Computed values

Q: What does LDA give for the (110) surface of MnP-type IrSi (space group Pnma) (8.4 Å film)?
A: The average DOS within approximately ±0.2 eV of the Fermi level is 0.468 states/eV per atom.

Task: estimate the HSE06 result for the (100) facet of AuZr (space group P4/nmm, No. 129) (12.3 Å thin film).
Answer: WF 3.4 eV

Q: What does LDA give for Ga substituting for Hg in Cu2HgI4 (space group P-42m) (1 in 4) (remark: doubtful: it includes the strain energy of another functional's geometry)?
A: The energy of substitution is 0.1 eV.

Q: What does PBEsol give for Cu2NiTi (space group P21/m, No. 11)?
A: The compression modulus is 168 GPa.

Q: What does WC give for Sr4MoVO8 (space group Cmmm)?
A: The average DOS within approximately ±0.4 eV of the Fermi level is 0.300 states/eV per atom, the spin polarisation of the electronic states near the Fermi level is 40.93 % and the largest local magnetic moment (spin contribution) is 1.168 μB.

Q: What does HSE06 give for the (100) surface of Ba2OHI (space group C2/m) (18.2 Å film)?
A: The E_vac − E_VBM is 5.3 eV.

Q: What does LDA give for the (100) surface of BeZn4Se3Te2 (space group Imm2) (4.0 Å film)?
A: The E_vac − E_VBM is 5.6 eV.

Task: estimate the r2SCAN result for neutral Te on the Ga site (Te_Ga) (next to 1 In, 1 Se and 2 Te) in a sheet of Ga2In6Se7Te (supercell size: 32 atoms).
Answer: E_vac − E_VBM 5.6 eV

Q: What does HSE06 give for neutral S on the Sn site (S_Sn) in a sheet of NbS6Sn2 (supercell size: 27 atoms)?
A: The average DOS within approximately ±0.4 eV of the Fermi level is 0.204 states/eV per atom.

Q: What does HSE06 give for a neutral Ag self-interstitial (Ag_i) in AgAu9Mg2 (space group P4/mmm, No. 123) (supercell size: 48 atoms)?
A: The average DOS within approximately ±0.4 eV of the Fermi level is 0.233 states/eV per atom.

Task: estimate the HSE06 result for the (010) facet of As2GaIn (space group Pmc21, No. 26) (21.6 Å thin film).
Answer: ⟨d_NN⟩ 2.512 Å, height difference between the highest and lowest nuclei in the film 19.66 Å and shortest interatomic distance d_min 2.460 Å

Q: What does PBEsol give for the (100) surface of BaZnAlSi2 (space group I-4m2) (6.7 Å film)?
A: The WF is 3.5 eV.

Q: What does r²SCAN+D3(BJ) give for an ultrathin sheet of NbSe4Sn (space group C2/m, No. 12) (layer count 1)?
A: The average DOS within approximately ±0.2 eV of the Fermi level is 0.437 states/eV per atom.

Task: estimate the PET-MAD-S 1.6 (machine-learned potential) result for neutral As on the In site (As_In) (next to 4 Sb) in AlAsInSb (space group Cm, No. 8) (pure-element reservoirs, 32-atom supercell).
Answer: defect formation energy 1.2 eV

Task: estimate the r2SCAN result for neutral Mg on the Y site (Mg_Y) in La2MgY (space group C2/m, No. 12) (supercell size: 32 atoms).
Answer: mean outward displacement of first-shell atoms from the defect site -0.025 Å and maximum displacement of a host atom from its unrelaxed position 0.162 Å

Task: estimate the r2SCAN result for a neutral vacant O site (Va_O) (site 1 of 2) in BaO9Sr2Ti3 (space group P-3m1, No. 164) (supercell size: 30 atoms) (remark: doubtful: the moment doesn't fit the electron count, so bands are partly filled on this k-mesh).
Answer: net magnetic moment of the simulation cell (spin only) 1.202 μB and largest local magnetic moment (spin contribution) 0.169 μB